Calculated properties

crystal; symmetry; system; theory; calculated band gap [eV]
monoclinic RbKAuP; P2₁/m; -; TPSSh; 1.46
hexagonal Zn₃S₂Se; P6₃mc; at 8 GPa; B3PW91; 3.54
rhombohedral Ti₂PtNiSi₂; R3m; +2.4% uniaxial strain along [11-20], other dimensions held; DFT (PBEsol); 0.86
monoclinic RuO₄; C2/c; -; GW (G0W0@PBEsol); 4.76
cubic He; Im3̄m; -; HSE06+D3; 20.46
tetragonal MnAu₅Ag₂; I4/mmm; -; DFT (PBEsol); 0.00
Si3Ge5; R3m; +1.5% biaxial strain in the (0001) plane; r2SCAN meta-GGA; 0.56
tetragonal YSc₂SnC; P4/mmm; -; WC; 0.00
cubic ordered Zn₀.₂₅Cd₀.₇₅Te; Pm3̄m; -; rMS-RPBEl; 0.00
orthorhombic ordered In₀.₈₇₅Ga₀.₁₂₅P₀.₂₅As₀.₇₅; Pmm2; -; HSE06 hybrid DFT; 0.69
orthorhombic Ni₂BiSbO₈; Imm2; -; r2SCAN meta-GGA; 0.00
AuSi4As2; C2/m; on the lattice of AuSi4P2; HSE06 hybrid DFT; 0.00